DFT results

r2SCAN+rVV10 with HSE06 band edges predicts that a Bi vacancy (VBi) in Sm3Au3Bi4 in I-43d (remark: 4f levels left out) has a (+1/0) level relative to the valence band maximum of 0.49 eV, a (+1/0) level's depth below the conduction band minimum of 0.28 eV, a (0/-1) level relative to the valence band maximum of 0.57 eV and a (0/-1) level's depth below the conduction band minimum of 0.20 eV. HSE06 predicts that C on N's site in ZnGa2GeN4 in I-42m has a (0/-1) level relative to the valence band maximum of 1.22 eV and a (0/-1) level's depth below the conduction band minimum of 1.77 eV. DD-RSH-CAM gives substitutional Li on the Sr site (LiSr) in tetragonal strontium magnesium molybdate (remark: further charges may be stable) a (+1/-1) level relative to the valence band maximum of 1.84 eV and a (+1/-1) level's depth below the conduction band minimum of 2.79 eV. HSE06 gives the H interstitial (H_i) in SrZn2Sb2 in P-3m1 (remark: further charges may be stable) a (+1/-1) level relative to the valence band maximum of 0.09 eV and a (+1/-1) level's depth below the conduction band minimum of 0.29 eV.